[ωB97X-V] TS for the homogeneous vapor-phase exchange of ligands that converts NiCl2 and SiH2Cl2 into NiHCl and SiHCl3, triplet path, step 1 of 2: excess of spin-up over spin-down electrons on the first reactant's atoms = 1.84
[ωB97X-D3(BJ)] reactant complex of the gas-phase abstraction Cu(acac)2 + Cl → Cu(CH3C(O)CHC(CH2)O)(acac) + HCl, triplet; acac: acetylacetonate: excess of spin-up over spin-down electrons on the first reactant's atoms = 1.59
[ωB97X-D3(BJ)] reactant complex of the gas-phase silylation Cu(dmap)2 + SiH2Cl2 → Cu(SiHCl2)(dmap) + Hdmap, doublet; Hdmap: 1-dimethylamino-2-propanol, dmap: 1-dimethylamino-2-propoxide: excess of spin-up over spin-down electrons on the first reactant's atoms = 0.99
[ωB97X-D3(BJ)] the transition state of the gas-phase silylation Ni(Me-amd)2 + Si2H6 → Ni(Me-amd)(SiH3) + SiH3N(C(CH3)(NCH3))(CH3), triplet path; Me-amd: N,N'-dimethylacetamidinate: excess of spin-up over spin-down electrons on the first reactant's atoms = 1.66